First-principles data

With HSE06, we obtain for TiCrP (space group P-62m) ((0001)-plane biaxial strain: +2.4%, cell clamped out of plane) a calculated energy gap of 0.00 eV.
With HSE06, we obtain for Ta3WTi2C6 (space group P-3m1) ([11-20] axis strained by +1%, remaining dimensions unchanged) a DOS within ~0.4 eV of EF of 0.262 states/eV per atom, an elastic strain energy of 2.054 meV atom⁻¹ and a uniaxial stress (tension positive) of 6.138 GPa.